[r²SCAN] monoclinic RbVBr6 in C2/m, No. 12: mean distance d_avg of the 10 nearest atoms from the Rb site = 3.675 Å
[r²SCAN] RbTlTeSe4 in Cm: mean distance d_avg of the 10 nearest atoms from the Rb site = 3.615 Å
[PBEsol] monoclinic Rb2ThAu2Te4 in C2/m, No. 12, on the lattice of K2ThAu2Te4 (remark: doubtful): mean distance d_avg of the 10 nearest atoms from the Rb site = 3.747 Å